Formula & System & Theory & Remark & Quadrupole coupling C_Q of ¹⁷O [MHz] \\
\hline
melt-quenched amorphous InGaZnO4 (quench rate 270 K/ps) & O atom (bonded to 1 In and 2 Ga; 3.81 Å from the defect) at interstitial H (charge -1; as a hydroxyl; nearest metals Ga at 2.3 Å, Ga at 2.8 Å, In at 3.3 Å, In at 3.3 Å and In at 3.6 Å) & HSE06 on r²SCAN geometries & such values missed their lab check; a learned potential made the glass; metals trap two of the electrons, and in HSE06 such forms are almost never as stable as charge +1 & 5.55 \\